Computed values

Within DFT-r2SCAN, ZrPd3Ge2 (Pmc21) is found to have an average interband ε₂ between 800 and 2500 nm of 34.